DFT results

With HSE06@PBE, we obtain for a sheet of InS (P63/mmc) (2 layers) an electron affinity of 4.50 eV.

Calculations on the (11-20) surface of GaSbP6 (R3m) (7.3 Å film) with PET-OMAD-S (machine-learned potential) yield a surface energy of 0.41 J/m².

With DFT (r2SCAN), we obtain for ZrTiPd2Sn2 (P-4m2) a volume of 20.6 Å³ per atom.

Experiment gives bulk CdS (zincblende, F-43m) a band gap of 2.4 eV (300 K, direct). With PBE0@PBE, we obtain for a (110)-oriented surface of zincblende cadmium monosulfide (F-43m) (10.5 Å slab) a calculated band gap of 3.10 eV.